Simulation summary

Nd3CBr5 (space group P-1, no. 2) / r2SCAN+rVV10 / neodymium 5d occupation number per atom: 1.9 / occupied Nd 5d band centre relative to the VBM: -3.81 eV / carbon 2p occupation number per atom: 3.1 / occupied C 2p band centre relative to the VBM: -4.23 eV / bromine 4p occupation number per atom: 5.3 / occupied Br 4p band centre relative to the VBM: -4.99 eV
FrFe2Se3 (space group Cmcm) / r2SCAN+rVV10 / iron 3d occupation number per atom: 6.4 / occupied Fe 3d band centre relative to the VBM: -3.07 eV / selenium 4p occupation number per atom: 4.8 / occupied Se 4p band centre relative to the VBM: -2.46 eV
Au7Cu (space group Fm-3m, no. 225) / r2SCAN / copper 3d occupation number per atom: 9.8 / band center ε_3d − E_F of occupied Cu states: -2.22 eV / gold 5d occupation number per atom: 9.8 / band center ε_5d − E_F of occupied Au states: -4.43 eV
Mn2TlKBr6 (space group C2/c, no. 15) / r2SCAN+U+rVV10 / potassium 3p occupation number per atom: 6.0 / occupied K 3p band centre relative to the VBM: -12.52 eV / thallium 6s occupation number per atom: 1.9 / occupied Tl 6s band centre relative to the VBM: -3.33 eV / thallium 6p occupation number per atom: 0.9 / manganese 3d occupation number per atom: 5.2
In3PdNa3O8 (space group R-3m, no. 166) / r2SCAN / oxygen 2p occupation number per atom: 5.0 / occupied O 2p band centre relative to the VBM: -2.11 eV
PuPbBa2O6 (space group Fm-3m, no. 225) / r2SCAN+U / barium 5p occupation number per atom: 5.9 / occupied Ba 5p band centre relative to the VBM: -12.36 eV / lead 6s occupation number per atom: 0.9 / occupied Pb 6s band centre relative to the VBM: -7.79 eV / lead 6p occupation number per atom: 0.9 / occupied Pb 6p band centre relative to the VBM: -4.37 eV
Ag3As (space group I4/mmm) / r2SCAN / silver 4d occupation number per atom: 9.9 / band center ε_4d − E_F of occupied Ag states: -4.96 eV / arsenic 4s occupation number per atom: 1.9 / band center ε_4s − E_F of occupied As states: -10.95 eV / arsenic 4p occupation number per atom: 4.0 / band center ε_4p − E_F of occupied As states: -3.50 eV
Tl2Zr(BO3)2 (space group R-3m) / r2SCAN+rVV10 / boron 2p occupation number per atom: 1.0 / occupied B 2p band centre relative to the VBM: -4.69 eV / oxygen 2p occupation number per atom: 4.9 / occupied O 2p band centre relative to the VBM: -2.93 eV
PdK2CsO2 (space group Pnnm, no. 58) / r2SCAN+rVV10 / oxygen 2p occupation number per atom: 5.1 / occupied O 2p band centre relative to the VBM: -2.66 eV
In5AuSe8 (space group C2, no. 5) / r2SCAN+rVV10 / gold 5d occupation number per atom: 9.7 / occupied Au 5d band centre relative to the VBM: -2.94 eV / indium 5s occupation number per atom: 1.0 / occupied In 5s band centre relative to the VBM: -6.54 eV / indium 5p occupation number per atom: 1.6 / selenium 4p occupation number per atom: 4.5
Cs3Ca2NpS6 (space group C2/m) / r2SCAN+rVV10 / cesium 5p occupation number per atom: 6.0 / occupied Cs 5p band centre relative to the VBM: -8.31 eV / neptunium 6d occupation number per atom: 2.6 / neptunium 5f occupation number per atom: 3.9 / occupied Np 5f band centre relative to the VBM: -0.96 eV / sulfur 3p occupation number per atom: 5.0
Hf2Sc2N3 (space group C2/m, no. 12) / r2SCAN / scandium 3d occupation number per atom: 1.7 / band center ε_3d − E_F of occupied Sc states: -2.77 eV / hafnium 5d occupation number per atom: 2.5 / band center ε_5d − E_F of occupied Hf states: -3.71 eV / nitrogen 2p occupation number per atom: 4.1 / band center ε_2p − E_F of occupied N states: -5.09 eV